We ran r²SCAN on an adatom of silicon on the MnP-type RhSi(010) surface terminated by both Rh and Si atoms (ideal cut) (remark: not checked against measurements) and found that its Vineyard attempt frequency (along [100]) is 2.3 THz and its magnitude of the saddle's imaginary frequency (along [100]) is 3.0 THz.
When the aluminum vacancy on the Al/Zr-terminated (001) face of ZrAl in the CrB structure (ideal cut) is calculated with r²SCAN (remark: not checked against measurements; may include the magnetism of the slab's underside; this ideal face wouldn't be stable in equilibrium), the Vineyard attempt frequency (along [100]) is 20 THz and the magnitude of the saddle's imaginary frequency (along [100]) is 2.7 THz.
When a single Cu vacancy on CuAl(001) (C2/m phase, Al/Cu termination) (ideal cut, lowest-energy termination, cell with β = 125°) is calculated with r²SCAN (remark: not checked against measurements), the Vineyard attempt frequency (along [0-10]) is 7.7 THz and the magnitude of the saddle's imaginary frequency (along [0-10]) is 1.9 THz.
We ran r²SCAN on the Al vacancy on Au-terminated fluorite AuAl2(100) (ideal cut, lowest-energy termination) (remark: not checked against measurements; its lowest form is 2 × Al vacancy plus Al adatom; a lower form of the defect may exist; this ideal face wouldn't be stable in equilibrium) and found that its Vineyard attempt frequency is 1.7 THz and its magnitude of the saddle's imaginary frequency is 2.6 THz.